Simulation summary

Formula, System, Theory, Remark, 100 eV total electron ionisation (EI) cross-section [Å²], 200 eV total electron ionisation (EI) cross-section [Å²], 500 eV total electron ionisation (EI) cross-section [Å²], 1000 eV total electron ionisation (EI) cross-section [Å²]
gaseous WF5(NHMe), name: pentafluoro(methylamido)tungsten, binary-encounter-Bethe (BEB) theory on Hartree-Fock orbitals with an ωB97M-V threshold, not checked against measurements; Hartree-Fock's electronic state may differ from DFT's, 12.1, 11.1, 7.28, 4.62
gaseous BMe2(OAc), name: (acetato)dimethylborane, binary-encounter-Bethe (BEB) theory on Hartree-Fock orbitals with an ωB97M-V threshold, not checked against measurements, 13.9, 11.4, 6.87, 4.21
gaseous ScBr3, name: scandium tribromide, binary-encounter-Bethe (BEB) theory on Hartree-Fock orbitals with an ωB97M-V threshold, not checked against measurements; Hartree-Fock's electronic state may differ from DFT's, 13.7, 10.4, 5.88, 3.51
gaseous TaH5, name: tantalum pentahydride, binary-encounter-Bethe (BEB) theory on Hartree-Fock orbitals with an ωB97M-V threshold, not checked against measurements; Hartree-Fock's electronic state may differ from DFT's, 6.93, 5.26, 2.99, 1.80